Simulation summary

MgPb4S2Se3 (space group R3m, No. 160)
functional: DFT (r2SCAN)
mean electron effective mass: 0.26 m_e

ordered PbS0.6Se0.4 (space group I4/mmm, No. 139)
functional: DFT (r2SCAN)
mean electron effective mass: 0.17 m_e

CaMgAgGaSe4 (space group I-4, No. 82)
functional: DFT (LDA)
mean electron effective mass: 0.15 m_e

CoTeBr (space group R3m, No. 160)
functional: DFT (PBEsol)
mean electron effective mass: 0.81 m_e

Y6S3Te5Se (space group Cm)
functional: r2SCAN+D3(BJ)
remark: doubtful
mean electron effective mass: 0.61 m_e

Ta2WMoO11 (space group R3m, No. 160)
functional: rVV10
mean electron effective mass: 0.73 m_e

Rb2PBr5 (space group I4mm)
functional: DFT (PBEsol)
mean electron effective mass: 0.59 m_e

BiSbSe3 (space group Pmn21, No. 31), atomically thin sheet, 1 layer thick
functional: rVV10
mean electron effective mass: 0.15 m_e

ordered RbGaSe1.5S0.5 (space group P1, No. 1)
functional: DFT (r2SCAN)
remark: doubtful
mean electron effective mass: 0.28 m_e

RbGeSbBr6 (space group P312, No. 149)
functional: HLE16
mean electron effective mass: 1.31 m_e

HfNiGe (space group F-43m, No. 216)
functional: DFT (PBEsol)
mean electron effective mass: 0.62 m_e

AsNbO4 (space group P-1, No. 2)
functional: MS-B86bl
mean electron effective mass: 2.17 m_e

LiCaGaF6 (space group P312, No. 149)
functional: DFT (PBEsol)
mean electron effective mass: 0.62 m_e

Nb2Ir2GaBi (space group I-42d, No. 122)
functional: DFT (PBEsol)
remark: doubtful
mean electron effective mass: 0.24 m_e

Mg2SnSiAs4 (space group I-4)
functional: DFT (LDA)
mean electron effective mass: 0.10 m_e

BeCN2 (space group I-4m2, No. 119)
functional: r2SCAN+rVV10
mean electron effective mass: 0.74 m_e